Computed values

When antipolar orthorhombic (Pbca) HfO2 with Y on 6.25% of the cation sites and V on 6.25% of the cation sites (stress-free, one quasi-random Hf28Y2V2O64 cell) is calculated with r²SCAN+rVV10, the Q_Bader(Y), mean is 2.25 e, the Q_Bader(Hf), mean is 2.73 e, the Q_Bader(V), mean is 2.35 e and the Q_Bader(O), mean is -1.34 e.